Calculated properties

| crystal | symmetry | method | g(E_F) [per eV per atom] |
|---|---|---|---|
| BaSrAuGe2Si | Fmmm, no. 69 | r²SCAN | 0.16 |
| AlTa3Te6 | Pnma, no. 62 | r2SCAN+rVV10 | 0.49 |
| Cs2Mn2Cl7 | Cmmm, no. 65 | r2SCAN+U+rVV10 | 0.072 |
| Sc2Hf6Zr | C2/m, no. 12 | r²SCAN | 0.82 |
| Zn2NiPaO6 | C2/c, no. 15 | r2SCAN+U | 0.061 |
| EuRh3C | Pm-3m, no. 221 | r²SCAN | 1.37 |
| Y6Ni2Al | Immm, no. 71 | r²SCAN | 0.88 |
| DyNi2Ga3 | P6/mmm, no. 191 | r²SCAN | 0.35 |